Calculated properties

Within r2SCAN+rVV10, SnIrSe3 (P21/m) is found to have a layer work function of 5.35 eV, a layer thickness between outermost nuclei of 6.23 Å, a layer spacing in the crystal of 9.03 Å and a shortest contact between layers of 3.72 Å.
Ir₃PdSe₈ (C2/m) was studied in r2SCAN+rVV10, where its layer work function equals 5.65 eV, its layer net moment equals 2.99 μB per formula unit, its layer thickness between outermost nuclei equals 2.72 Å, its layer strain when freed equals -2.0 %, its layer spacing in the crystal equals 5.05 Å and its shortest contact between layers equals 3.16 Å.
Ni2CoSe6 (C2/m) was studied in r2SCAN+rVV10, where its layer work function equals 5.51 eV, its layer thickness between outermost nuclei equals 2.64 Å, its layer spacing in the crystal equals 5.35 Å and its shortest contact between layers equals 3.14 Å.
V₂MnS₆ (C2/m) was studied in r2SCAN+rVV10, where its layer work function equals 5.92 eV, its layer net moment equals 5.02 μB per formula unit, its layer thickness between outermost nuclei equals 3.00 Å, its layer spacing in the crystal equals 5.85 Å and its shortest contact between layers equals 3.58 Å.
Within r2SCAN+U+rVV10, Mn₃CuO₈ (R3̄m) is found to have a layer work function of 8.29 eV, a layer net moment of 8 μB per formula unit, a layer thickness between outermost nuclei of 1.91 Å, a layer strain when freed of -0.3 %, a layer spacing in the crystal of 4.37 Å and a shortest contact between layers of 2.97 Å.
MoTa₂Te₆ (C2/m) was studied in r2SCAN+rVV10, where its layer work function equals 4.84 eV, its layer thickness between outermost nuclei equals 3.98 Å, its layer spacing in the crystal equals 7.03 Å and its shortest contact between layers equals 3.81 Å.
FeC₂O₆ (P3̄) was studied in r2SCAN+U+rVV10, where its layer work function equals 7.82 eV, its layer net moment equals 4 μB per formula unit, its layer thickness between outermost nuclei equals 2.28 Å, its layer strain when freed equals 0.2 %, its layer spacing in the crystal equals 4.91 Å and its shortest contact between layers equals 3.06 Å.
AsSe (Pmma) was studied in r2SCAN+rVV10, where its layer work function equals 4.59 eV, its layer thickness between outermost nuclei equals 3.50 Å, its layer spacing in the crystal equals 6.25 Å and its shortest contact between layers equals 3.85 Å.
VGaI₄ (P2/m) was studied in r2SCAN+U+rVV10, where its layer work function equals 4.90 eV, its layer net moment equals 2.21 μB per formula unit, its layer thickness between outermost nuclei equals 3.33 Å, its layer spacing in the crystal equals 6.72 Å and its shortest contact between layers equals 4.13 Å.
Co₃NiSe₈ (C2/m) was studied in r2SCAN+rVV10, where its layer work function equals 5.68 eV, its layer thickness between outermost nuclei equals 2.74 Å, its layer spacing in the crystal equals 5.08 Å and its shortest contact between layers equals 3.25 Å.
NbSbSe₄ (C2/m) was studied in r2SCAN+rVV10, where its layer work function equals 5.39 eV, its layer thickness between outermost nuclei equals 3.11 Å, its layer strain when freed equals -0.2 %, its layer spacing in the crystal equals 6.03 Å and its shortest contact between layers equals 3.58 Å.
Within r2SCAN+rVV10, Nb2WS6 (C2/m) is found to have a layer work function of 5.70 eV, a layer thickness between outermost nuclei of 3.23 Å, a layer spacing in the crystal of 6.06 Å and a shortest contact between layers of 3.50 Å.
AlPtTe₄ (C2/m) was studied in r2SCAN+rVV10, where its layer work function equals 5.27 eV, its layer thickness between outermost nuclei equals 3.30 Å, its layer spacing in the crystal equals 5.60 Å and its shortest contact between layers equals 3.49 Å.
IrSnTe₄ (C2/m) was studied in r2SCAN+rVV10, where its layer work function equals 5.24 eV, its layer thickness between outermost nuclei equals 3.38 Å, its layer spacing in the crystal equals 5.66 Å and its shortest contact between layers equals 3.39 Å.
SnTiSe₄ (P2/m) was studied in r2SCAN+rVV10, where its layer work function equals 6.00 eV, its layer thickness between outermost nuclei equals 3.11 Å, its layer spacing in the crystal equals 6.13 Å and its shortest contact between layers equals 3.63 Å.